Simulation summary

Formula, Symmetry, Theory, Shear modulus [GPa], Young's modulus [GPa], Poisson ratio, Density [g/cm³], Hydrostatic bulk modulus [GPa], Universal anisotropy index
LaIrAs, "P6₃/mmc, #194", DFT (r2SCAN), 30.2, 83.6, 0.38, 10.1, 112, 1.0